Within TM, gamma-H2Mg (uniaxial strain ε = -1.6% along [010]) is found to have an electron effective mass of 0.55 m_0.

Within r²SCAN+rVV10, Br6CaNi (R-3, rhombohedral) (remark: doubtful) is found to have an electron effective mass of 2.48 m_0.

Within vdW-DF-C09, H8Si (I-4m2, tetragonal) (remark: doubtful) is found to have an electron effective mass of 0.97 m_0.

Within rVV10, CH3Cl3Sn (Pnma, orthorhombic) is found to have an electron effective mass of 0.67 m_0.

MgTe8Zn7 (I-42m, tetragonal) was studied in r2SCAN, where its electron effective mass equals 0.12 m_0.

Within HSE06, Br5Ca4Sb (C2/m, monoclinic) (uniaxial strain ε = +3% along [010]) is found to have an electron effective mass of 0.49 m_0.

Within rVV10, C4H5N3O5 (P-1) (remark: doubtful) is found to have an electron effective mass of 5.37 m_0.

Pb5ZnS3Te3 (P3m1) was studied in WC (remark: doubtful: the gap is so narrow that the bands may be inverted), where its electron effective mass equals 0.19 m_0.

Within LDA, cubic perovskite CaH3Rb is found to have an electron effective mass of 0.48 m_0.

Within HSE06+D3, C12H10P2Te2 (P1, triclinic) is found to have an electron effective mass of 2.14 m_0.

Within optB88-vdW, AlAsSSi (P3m1, trigonal) is found to have an electron effective mass of 0.57 m_0.

Within r2SCAN, hexagonal Gd2O3 (+0.8% isotropic strain within the (11-20) plane) (remark: doubtful) is found to have an electron effective mass of 0.73 m_0.

C6H6BIO2 (P-1, triclinic) was studied in rVV10, where its electron effective mass equals 1.72 m_0.

Within r2SCAN, InGaS3 (P61) (at 3 GPa) (remark: doubtful) is found to have an electron effective mass of 0.25 m_0.

Within PBEsol, dolomite-type C2CdMgO6 is found to have an electron effective mass of 0.92 m_0.

alpha-N (Pa-3, cubic) (external pressure of 0.5 GPa) was studied in rev-vdW-DF2 (remark: doubtful: the pseudopotential, basis or grid may have caused an error), where its electron effective mass equals 1.62 m_0.